Calculations on In$_3$Ca$_9$N$_2$ [P-3m1, No. 164] with DFT (r2SCAN) yield a mean Bader charge (Ca) of 1.29 e, a mean Bader charge (In) of -2.33 e and a mean Bader charge (N) of -2.06 e.